DFT results

r²SCAN+rVV10 predicts that ZnEt2 adsorbed on bare GaN(10-10) (coverage 0.55 per nm², intact) (remark: at best metastable, as a reacted form is lower in r2SCAN+rVV10) has a shortest bond from adsorbate Zn to surface N of 2.12 Å, a largest change in Zn-C bond length on adsorption of 0.079 Å, a largest change in C-H bond length on adsorption of 0.021 Å and a largest change in C-C bond length on adsorption of -0.014 Å.